First-principles data

crystal	symmetry	case	functional	remark	result
CeY3S6	P21/m	-	PBEsol	-	volume 23 Å³/atom
AgZnHgGaS2Se2	Cm, monoclinic	-	B1WC	-	calculated band gap 1.0 eV
Li8Rh4AlGa3	P-43m	Hg substituting for Ga, 1 in 6	SCAN	doubtful: it includes the strain energy of another functional's geometry	substitution energy 1.1 eV
KTaO3	Pm-3m, cubic	point defect Ge_Ta, 1-in-7 replacement	HSE06	doubtful: it includes the strain energy of another functional's geometry	substitution energy 8.1 eV
Zr3GeO8	I-42m, tetragonal	point defect P_Ge, 1-in-4 replacement	PBEsol	doubtful	net spin moment of the cell 0.315 μB; largest spin moment on one atom 0.042 μB
RbSO2H	C2/m	neutral O vacancy (site 2 of 3), 40-atom cell, from the pure elements	r²SCAN	-	defect formation energy 2.9 eV
HfTi3C2N2	Pmmm	O substituting for N (next to 2 Hf and 4 Ti), 12.5% O	r²SCAN	-	density of states within about 0.4 eV of the Fermi level 0.273 states/eV per atom
Sr2Au	Pnnm, orthorhombic	-	r²SCAN	-	lattice constant a 7.252 Å; lattice constant b 7.589 Å; lattice constant c 4.530 Å; density 4.958 g/cm³; mean distance to the nearest neighbour 3.124 Å; shortest distance between two atoms 3.124 Å
Si3Ge2Sn	Cm	-	PET-OMat-S (machine-learned potential)	-	lowest optical phonon at the zone centre (negative if imaginary) 73.62 cm⁻¹
CsLuTe2	P63/mmc	-	HSEsol	-	calculated widest gap near the Fermi level 1.899 eV; calculated gap between filled and empty levels 1.899 eV
GaAl3As3Bi	R3m, rhombohedral	-	PBEsol	-	shear modulus (Hill average) 34.09 GPa; Young's modulus (Hill average) 86.45 GPa; elastic constant C11 113.8 GPa; elastic constant C12 39.46 GPa; elastic constant C13 33.38 GPa; elastic constant C33 119.4 GPa
W2S2SeTe	Cm, monoclinic	-	PET-OMat-S+D3(BJ) (machine-learned potential)	-	volume 20 Å³/atom
MnAl10Au2	C2/m, monoclinic	widely separated impurity pair	HSE06	-	density of states within about 0.4 eV of the Fermi level 0.308 states/eV per atom; spin polarisation near the Fermi level -22.57 %; net spin moment of the cell 2.736 μB; largest spin moment on one atom 3.388 μB
LiCaGaF6	P312, trigonal	-	HSE06	-	energy of formation -3.3 eV/atom
Sr2Pd3	Cmce, orthorhombic	-	TM	-	calculated band gap 0.0 eV
SrMgBiI	R-3m	sheet, 1 layer	HLE17	-	calculated smallest direct gap 1.728 eV
MnCo5Ge3	P63/mcm, hexagonal	point defect Ni_Co (11-fold site), 1-in-20 replacement	r²SCAN	not the ground state	lattice constant a 7.016 Å; mean distance from the doped site to its 11 nearest neighbours 2.544 Å
Ta3Nb13	Amm2, orthorhombic	neutral point defect v_Nb (site 2 of 7), cell size N_atoms = 32	HSE06	-	density of states within about 0.4 eV of the Fermi level 1.040 states/eV per atom
Zr3AuC	Cmcm, orthorhombic	neutral point defect H_i, 30-atom cell, chemical potentials of the pure elements	PET-MAD-S 1.6 (machine-learned potential)	-	defect formation energy -0.6 eV
B-type Sc2O3	-	point defect P_O (site 3 of 5), 1-in-27 replacement	r2SCAN+rVV10	-	substitution energy 8.2 eV
Ag2MnSnS4	I-42m	Pb substituting for Ag, 1 in 8	r2SCAN+rVV10	-	net spin moment of the cell 19.09 μB; largest spin moment on one atom 4.255 μB
CdPb3S4	Pm-3m, cubic	-	HSE06	-	calculated band gap 0.0 eV
Sc4P3Te	P63/mmc	Se substituting for P (site 1 of 2), 1 in 18	PET-MAD-S 1.6 (machine-learned potential)	-	substitution energy -0.5 eV
(11-20)-oriented Cd5S2Se3 surface	R3m, rhombohedral	t_film = 6.3 Å	HSE06	-	surface energy 0.4 J/m2
(1 0 0)-oriented WCo2Ni surface	I-4m2, tetragonal	t_film = 5.3 Å	r²SCAN	doubtful	density of states within about 0.2 eV of the Fermi level 0.682 states/eV per atom; spin polarisation near the Fermi level -18.15 %; largest spin moment on one atom 1.979 μB
Hg2SiGeO6	R-3, rhombohedral	-	PBEsol	-	onset of strong absorption (10 per μm) 3.001 eV; reflectance at 589 nm 20.54 %; refractive index at 589 nm 2.646; extinction coefficient at 589 nm 0.159; refractive index at 193 nm 2.189; extinction coefficient at 193 nm 0.871
LaRh2P2	P3221, trigonal	neutral point defect Rh_P, 30-atom cell, chemical potentials of the pure elements	r²SCAN	-	defect formation energy 2.2 eV
BiSbSe2Te	R3m, rhombohedral	freestanding sheet, 1 monolayer	HSE06@PBE	-	ionization energy 5.9 eV
SrPd2Bi2	P-1, triclinic	neutral point defect v_Pd (9-fold site), cell size N_atoms = 30	r²SCAN	-	mean outward shift of the defect site's first shell of neighbours -0.008 Å; largest shift of a host atom 0.128 Å
Ag2SiS3	Cc	Pt substituting for Ag (site 1 of 2), 1 in 12	HSE12	doubtful	calculated widest gap near the Fermi level 1.637 eV
YPdAs2	C2/m, monoclinic	neutral point defect H_i, 32-atom cell, chemical potentials of the pure elements	r²SCAN	doubtful: the cells may differ in a second way, such as a distortion that only some of them made, so their differences needn't come from the stated change	defect formation energy 0.4 eV
Mo2VSnS8	P3m1	Sb substituting for Mo (site 1 of 2), 1 in 6	r2SCAN+rVV10	-	substitution energy 4.4 eV